First-principles data

the reaction AlH2(acac)* → AlH2* + acac* on Rh(111), acac: acetylacetonate / RPBE//rev-vdW-DF2 (remark: this method puts whole depositions too far uphill; a bond is so stretched that an adsorbate may be little more than its pieces) / ΔEr (each adsorbed species calculated separately) 0.54 eV
conversion of adsorbed CH3CH and adsorbed oxygen into adsorbed CH2CH and adsorbed OH on Ru(10-15) / optB88-vdW//rev-vdW-DF2 (remark: not checked against measurements) / ΔEr (each adsorbed species calculated separately) 0.22 eV
clean Mo(110), reaction Mo(PhEt)2 → C16H19Mo* + H* (by C-H scission; Mo(PhEt)2 = bis(ethylbenzene)molybdenum) at a full inhibitor layer of butanal (bound by butanal → C4H7O* + ½ H2; 5.9 per nm²), 1.54 nm² surface unit cell / rev-vdW-DF2//r2SCAN+rVV10 (remark: not checked against measurements) / reaction energy to the adsorbed products, relative to the separated reactants 2.06 eV
dissociation of adsorbed SiIOC(CH3)(CHC(CH3)(O)) into adsorbed SiOC(CH3)(CHC(CH3)(O)) and an adsorbed I atom on the Co/Si-terminated (100) surface of CoSi / RPBE//rev-vdW-DF2 (remark: not checked against measurements; close to its periodic image, so may depend on the cell's size) / ΔEr (each adsorbed species calculated separately) 0.09 eV
reaction dmap* + H2O* → Hdmap* + OH* on Ni(111), Hdmap: 1-dimethylamino-2-propanol, dmap: 1-dimethylamino-2-propoxide / optB88-vdW//rev-vdW-DF2 (remark: not checked against measurements) / ΔEr (each adsorbed species calculated separately) 0.37 eV
amorphous SiO2 with 4.1 OH per 100 Å² of surface, reaction [C4H9O3P]H* + Hf(NEtMe)4 → [C4H9O3P]Hf(NEtMe)3* + HNEtMe (Hf(NEtMe)4 = tetrakis(ethylmethylamido)hafnium) at a full inhibitor layer of butylphosphonic acid (bound by BuPO3H2 + OH* → PC4H10O3* + H2O; 3.4 per nm²), 1.45 nm² surface unit cell / optB88-vdW//r2SCAN+rVV10 (remark: not checked against measurements; a chelated product may be lower; one patch of a glass that a learned potential made; the slab has a lower form) / reaction energy to the adsorbed products, relative to the separated reactants -2.37 eV / reaction energy between isolated reactants and isolated products -1.83 eV
the reaction Mo(PF3)2* → Mo(PF3)* + PF3* on Si-terminated Mo3Si(110) / rev-vdW-DF2 (remark: this method puts whole depositions too far uphill) / ΔEr (each adsorbed species calculated separately) 0.06 eV
the reaction HF* → F* + H* on Cu(111) / rev-vdW-DF2 (remark: not checked against measurements) / ΔEr (each adsorbed species calculated separately) -0.23 eV
amorphous Al2O3 with 7.2 OH per nm², reaction [CH3S]* + MoO2Cl2 → Cl* + [CH3S]MoO2Cl at a full inhibitor layer of methanethiol (bound by MeSH + OH* → CH3S* + H2O; 4.5 per nm²), 1.11 nm² cell / r2SCAN+rVV10 (remark: not checked against measurements; one patch of a glass that a learned potential made; the slab has a lower form) / reaction energy to the adsorbed products, relative to the separated reactants -1.06 eV / reaction energy between isolated reactants and isolated products -0.32 eV
dissociation of adsorbed Al(CH3CH(CH2)CH3)Cl into adsorbed AlCl and CH3CH(CH2)CH3 on Al-terminated Al3Ti(110) / RPBE//rev-vdW-DF2 (remark: this method puts whole depositions too far uphill) / ΔEr (each adsorbed species calculated separately) 0.38 eV
hydroxylated monoclinic ZrO2(-111), with 4.5 bridging OH per nm², reaction MoOF4 → MoOF3* + F*, 1.33 nm² cell / ωB97M-V//r2SCAN+rVV10 (remark: not checked against measurements) / reaction energy to the adsorbed products, relative to the separated reactants -1.69 eV
a-Si3N4 surface bearing 4.3 NH2 groups and 4.3 NH groups per nm², reaction N-H* + Ru(EtCp)(dmpd) → N-Ru(dmpd)* + EtCpH (Ru(EtCp)(dmpd) = (2,4-dimethylpentadienyl)(ethylcyclopentadienyl)ruthenium) at a full inhibitor layer of acetic acid (bound by AcOH + NH2* → C2H3O2* + NH3; 4.3 per nm²), less one molecule per cell,, 1.16 nm² surface unit cell / r2SCAN+rVV10 (remark: not checked against measurements; its edge-sharing tetrahedra may be unusually reactive; one patch of a glass that a learned potential made; the slab has a lower form) / reaction energy between isolated reactants and isolated products 1.74 eV
the reaction CF3CO* → CF2CO* + F* on Ir(211) / optB88-vdW//rev-vdW-DF2 (remark: not checked against measurements) / ΔEr (each adsorbed species calculated separately) -0.12 eV
the reaction AlBr3* → AlBr2* + Br* on W(110) / optB88-vdW//rev-vdW-DF2 (remark: this method puts whole depositions too far uphill; a pose with a barely broken bond is lower; a bond is so stretched that an adsorbate may be little more than its pieces) / ΔEr (each adsorbed species calculated separately) -0.67 eV
decomposition of the NbBr adsorbate to Nb and Br adatoms on silicon-terminated NbSi2(10-12) / r2SCAN+rVV10//rev-vdW-DF2 (remark: this method puts whole depositions too far uphill; the surface itself rearranges) / ΔEr (each adsorbed species calculated separately) 0.55 eV
amorphous HfO2 with 6.7 OH per 100 Å² of surface, reaction O-H* + Ru(tmm)(CO)3 → O-Ru(CO)3(tmm·H)* (Ru(tmm)(CO)3 = tricarbonyl(trimethylenemethane)ruthenium) at a full inhibitor layer of butanethiol (bound by BuSH + OH* → C4H9S* + H2O; 3.3 per nm²), 1.19 nm² surface unit cell / rev-vdW-DF2//r2SCAN+rVV10 (remark: not checked against measurements; one patch of a glass that a learned potential made) / reaction energy to the adsorbed products, relative to the separated reactants 1.01 eV
Al(C2H5)F2(a) → AlF2(a) + C2H5(a), CoAl(110), Al/Co termination / optB88-vdW//rev-vdW-DF2 (remark: this method puts whole depositions too far uphill) / ΔEr (each adsorbed species calculated separately) -0.03 eV
clean 2×1-reconstructed Si(001) surface containing rebonded SB steps, reaction PH3(g) → PH2* + H* (dissociative adsorption) at the two atoms of the upper terrace's last dimer (bare Si and bare Si), surface cell area 4.73 nm² / rev-vdW-DF2//r2SCAN+rVV10 (remark: not checked against measurements; a bare dimer is flat rather than buckled in some state; a structure isn't fully relaxed; other bonds change too; the steps were kept buckled, though a level form with spins is lower in some methods) / reaction energy from separated reactants to product -2.02 eV
the reaction SiF2I2* → SiFI2* + F* on Si-terminated tetragonal MoSi2(112) / optB88-vdW//rev-vdW-DF2 (remark: not checked against measurements) / ΔEr (each adsorbed species calculated separately) -1.22 eV
CH3NH2* dissociation to CH3NH* + H* on the TiN(100) surface exposing both N and Ti / rev-vdW-DF2 (remark: not checked against measurements) / ΔEr (each adsorbed species calculated separately) 0.77 eV
otherwise clean Si(001)-(2×1) with all first-layer atoms being Ge, reaction PH2* → PH* + H* (decomposition of an adsorbed fragment; the group's H moves to a surface Ge atom that is two bonds from its site, and its P atom bonds to a surface Ge atom that is two bonds from its site) at the two atoms of one dimer (Ge-PH2 and Ge-H), surface cell area 2.36 nm² / HSE06-D3(BJ)//r2SCAN+rVV10 (remark: not checked against measurements; a state with two lone dangling bonds may have a lower, spin-polarized form) / reaction energy 0.48 eV
dissociation of adsorbed TiF2 into adsorbed TiF and adsorbed F on the Si-terminated (021) surface of C49-TiSi2 (indexed with a < c < b) / RPBE//rev-vdW-DF2 (remark: this method puts whole depositions too far uphill; the surface itself rearranges) / ΔEr (each adsorbed species calculated separately) -0.10 eV
CH3CH(CH)NC(CH3)NCH(CH3)CH3(ads) → CH3CH(CH)NC(CH3)NCH(CH2)CH3(ads) + H(ads) on the Co(0001) surface / rev-vdW-DF2 (remark: not checked against measurements) / ΔEr (each adsorbed species calculated separately) -0.06 eV